First-principles data

the gas-phase reaction PMe2(NCO) → PMe2 + NCO was studied in CCSD(T)//PBE0-D3(BJ) (remark: not checked against measurements), where its bond dissociation enthalpy at 298 K equals 374.2 kJ/mol.
Within CCSD(T)//PBE0-D3(BJ), the gas-phase reaction SiMe3Br → SiMe3 + Br is found to have a bond dissociation enthalpy at 298 K of 419.8 kJ/mol.
Within CCSD(T)//PBE0-D3(BJ), the gas-phase reaction AlCpCl2 → AlCl2 + Cp (remark: not checked against measurements) is found to have a bond dissociation enthalpy at 298 K of 334.7 kJ/mol.
the gas-phase reaction Ru(CO)4(N2) → Ru(CO)4 + N2 was studied in r2SCAN-D4//PBE0-D3(BJ) (remark: this method missed its lab check), where its bond dissociation enthalpy at 298 K equals 48.6 kJ/mol.
Within ωB97M-V//PBE0-D3(BJ), the gas-phase reaction NCl2 → NCl + Cl (remark: not checked against measurements) is found to have a bond dissociation enthalpy at 298 K of 193.1 kJ/mol, a Gibbs energy of reaction at 298 K and 1 bar of 158 kJ/mol, a Gibbs energy of reaction at 500 K and 1 bar of 134 kJ/mol and a Gibbs energy of reaction at 700 K and 1 bar of 110 kJ/mol.
the gas-phase reaction Fe(CO)4(PF3) → Fe(CO)4 + PF3 was studied in PBE0-D3(BJ) (remark: this method missed its lab check; a ground state's spin is unsure), where its bond dissociation enthalpy at 298 K equals 151.8 kJ/mol and its reaction entropy at 298 K and 1 bar equals 190 J/(mol K).
the gas-phase reaction Ge(NHMe)4 → Ge(NHMe)3 + NHMe was studied in CCSD(T)//PBE0-D3(BJ) (remark: not checked against measurements), where its bond dissociation enthalpy at 298 K equals 344.0 kJ/mol.
Within ωB97M-V//PBE0-D3(BJ), the gas-phase reaction TaCl(NMe2)4 → Ta(NMe2)4 + Cl is found to have a bond dissociation enthalpy at 298 K of 414.2 kJ/mol, a Gibbs energy of reaction at 298 K and 1 bar of 373 kJ/mol, a Gibbs energy of reaction at 500 K and 1 bar of 346 kJ/mol and a Gibbs energy of reaction at 700 K and 1 bar of 319 kJ/mol.
the gas-phase reaction ScCp2(vinyl) → ScCp2 + vinyl was studied in CCSD(T)//PBE0-D3(BJ) (remark: not checked against measurements), where its bond dissociation enthalpy at 298 K equals 314.5 kJ/mol.
Within ωB97M(2)//PBE0-D3(BJ), the gas-phase reaction SiF3(OEt) → SiF3 + OEt (remark: not checked against measurements) is found to have a bond dissociation enthalpy at 298 K of 524.9 kJ/mol.
Within ωB97M(2)//PBE0-D3(BJ), the gas-phase reaction Ti(NEtMe)(OMe)3 → Ti(OMe)3 + NEtMe (remark: not checked against measurements) is found to have a bond dissociation enthalpy at 298 K of 296.2 kJ/mol.
the gas-phase reaction SiH3(OSiH3) → SiH2(OSiH3) + H was studied in CCSD(T)//PBE0-D3(BJ), where its bond dissociation enthalpy at 298 K equals 390.1 kJ/mol.
Within ωB97M-V//PBE0-D3(BJ), the gas-phase reaction PCl2(SH) → PCl2 + SH (remark: not checked against measurements) is found to have a bond dissociation enthalpy at 298 K of 262.1 kJ/mol, a Gibbs energy of reaction at 298 K and 1 bar of 219 kJ/mol, a Gibbs energy of reaction at 500 K and 1 bar of 190 kJ/mol and a Gibbs energy of reaction at 700 K and 1 bar of 161 kJ/mol.
Within ωB97M-V//PBE0-D3(BJ), the gas-phase reaction WF5(NH2) → WF5 + NH2 (remark: not checked against measurements) is found to have a bond dissociation enthalpy at 298 K of 318.4 kJ/mol, a Gibbs energy of reaction at 298 K and 1 bar of 264 kJ/mol, a Gibbs energy of reaction at 500 K and 1 bar of 228 kJ/mol and a Gibbs energy of reaction at 700 K and 1 bar of 193 kJ/mol.
the gas-phase reaction BMe3(NH2Me) → BMe3 + MeNH2 was studied in PBE0-D3(BJ) (remark: this method missed its lab check), where its bond dissociation enthalpy at 298 K equals 77.6 kJ/mol and its reaction entropy at 298 K and 1 bar equals 187 J/(mol K).
Within PBE0-D3(BJ), the gas-phase reaction Ni(dmap)2 → Ni(dmap) + dmap (dmap: 1-dimethylamino-2-propoxo) (remark: not checked against measurements; a ground state's spin is unsure) is found to have a bond dissociation enthalpy at 298 K of 412.3 kJ/mol and a reaction entropy at 298 K and 1 bar of 247 J/(mol K).